First-principles data

When PdCo2Si6 (space group P-3m1) (-1.5% biaxial strain in the (10-10) plane) is calculated with GGA-PBE, the density of states within about 0.2 eV of the Fermi level is 0.274 states/eV per atom.